Al3AsBiSb(11-20) surface (P3m1, trigonal), 6.4 Å slab by HSE06 hybrid DFT -> ionization potential (IP) 5.26 eV
Al2As3In(11-20) surface (P3m1, trigonal), 8.2 Å slab by DFT (PBE) -> ionization potential (IP) 5.22 eV
CaMg2Bi2 (P-3m1), (11-20) surface, 9.6 Å film by r2SCAN meta-GGA -> ionization potential (IP) 4.32 eV
indium nitride(110) surface (F-43m, cubic), 7.1 Å slab by DFT (PBEsol) -> ionization potential (IP) 5.36 eV
Ga2Al3As3Sb2 (Cm), (010) surface, 8.4 Å film by DFT (PBE) -> ionization potential (IP) 4.99 eV
indium monoselenide (R3m, rhombohedral), freestanding sheet, 1 monolayer by PBE+D3 -> ionization potential (IP) 6.00 eV
scheelite-type strontium molybdate(001) surface, 12.2 Å slab by DFT (PBEsol) -> ionization potential (IP) 7.18 eV
BiBrO4Sc2, film, in (101) orientation,, film thickness ~7 Å, plane indexed on the ordered lattice, Se replacing the outermost O atoms by r2SCAN meta-GGA -> ionization potential (IP) 6.52 eV
Pb6S5Se(100) surface (C2/m, monoclinic), 19.2 Å slab by DFT (PBE) -> ionization potential (IP) 4.28 eV
hafnium disulfide, freestanding sheet by DFT (PBE) -> ionization potential (IP) 6.37 eV
Al2As2GaP(11-20) surface (P3m1, trigonal), 7.9 Å slab by HSE06@PBE -> ionization potential (IP) 5.77 eV
reidite (zirconium silicate) (I41/a, tetragonal), (001) surface plane, 7.8 Å slab by DFT (PBE) -> ionization potential (IP) 7.52 eV
copper germanium selenide(010) surface (Cc, monoclinic), 17.9 Å slab by DFT-LDA -> ionization potential (IP) 5.00 eV
In3AlN4 (P3m1), (11-20) surface, 3.4 Å film by HSE06@PBE -> ionization potential (IP) 6.30 eV
germanium(001) surface, 10.0 Å thick hydrogen-passivated film by PBE+D3(BJ) -> ionization potential (IP) 4.70 eV
PbSb2Te4, freestanding sheet by HSE06 hybrid DFT -> ionization potential (IP) 5.32 eV